Task: estimate the r²SCAN ΔSCF on r²SCAN+rVV10 geometries result for a surface Al atom (bonded to 5 O, and to O of the adsorbate; 1.9 Å below the adsorbate-free surface's top heavy atom) beside intact adsorbed acetylacetone (enol) on amorphous Al2O3 with 7.2 OH per nm² (coverage 0.90 per nm²) (remark: one small patch, and a learned potential made the glass; the surface is metastable, as it has a lower form).
Answer: Al 2p3/2 BE shift from the substrate signal 0.76 eV, initial-state part of BE(Al 2p3/2) − BE(substrate Al 2p3/2) 0.64 eV and final-state term of ΔEB(Al 2p3/2) relative to the substrate peak 0.12 eV